Computed values

Within optB88-vdW, a neutral Rh vacancy in Sc2RhZn [Fm-3m] (32-atom cell) is found to have a density of states within about 0.4 eV of the Fermi level of 0.701 states/eV per atom.
Within DSH, KLiMnCl6 [#149] is found to have a calculated gap between filled and empty levels of 3.200 eV and a largest spin moment on one atom of 3.734 μB.
The (11-20) surface of YScCu2O4 [P-3m1] (6.7 Å film) was studied in PBEsol, where its electron affinity equals 1.95 eV.
The Ti_In× defect in Hf2TiInC [#123] (30-atom simulation cell) was studied in HSE06, where its density of states within about 0.4 eV of the Fermi level equals 0.492 states/eV per atom.